Simulation summary

Crystal & Symmetry & System & Method & Remark & Isotropic hyperfine parameter a(⁶⁹Ga) [MHz] & Axial hyperfine coupling constant b of ⁶⁹Ga (with A∥ = a + 2b) [MHz] \\
\hline
wurtzite GaN & P63mc & F on N's site next to In on Ga's site, charge +1, spin 1/2, about Cs symmetry, nucleus: Ga with 4 N at 1.93 to 1.95 Å, 3.26 Å from the atom with the most spin, mean of 2 alike & PBEsol on HSE06 geometries & this charge is never the stable one; the isotropic part lacks core polarization & 37.3 & 2.13 \\
beta-Ga2O3 & C2/m & Mo on Ga's site, charge 0, spin 3/2, on the Ga site with 6 O at a mean 2.00 Å, about Cs symmetry, nucleus: Ga with 4 O at 1.83 to 1.87 Å, 3.43 Å from the atom with the most spin, mean of 2 alike & DD-PBE0 on HSE06 geometries & the isotropic part lacks core polarization & 13.1 & 0.69 \\
GaAs & - & interstitial W, charge +1, spin 1/2, about C3v symmetry, nucleus: Ga with 4 As at 2.37 to 2.48 Å and 1 W at 2.74 Å, 2.74 Å from the atom with the most spin & DD-PBE0 on HSE06 geometries & the isotropic part lacks core polarization & -92.8 & 2.55 \\